Crystal	Case	Theory	Stockholder (Hirshfeld) charge on Sb [e]	Least positive Hirshfeld charge at a single Cl center [e]	Highest Hirshfeld charge on any Cl atom [e]	q_Hirshfeld(thf) [e]
gaseous SbCl3(thf)	name: trichloro(tetrahydrofuran)antimony	ωB97X-D3(BJ)	0.47	-0.22	-0.17	0.09